Computed values

Within PBEsol on rescaled r2SCAN geometries, a freestanding 1.38-nm-thick (010)-oriented thin film of PdSi (Pnma) (8 atomic layers thick, [100] transport direction, T = 300 K) (remark: not checked against measurements) is found to have a width-normalised ballistic conductance for a chemical potential shift of -0.2 eV of 7.63 G₀/nm, a width-normalised ballistic conductance for a chemical potential shift of -0.1 eV of 8.34 G₀/nm, a width-normalised ballistic conductance for a chemical potential shift of +0.1 eV of 8.53 G₀/nm and a width-normalised ballistic conductance for a chemical potential shift of +0.2 eV of 9.28 G₀/nm.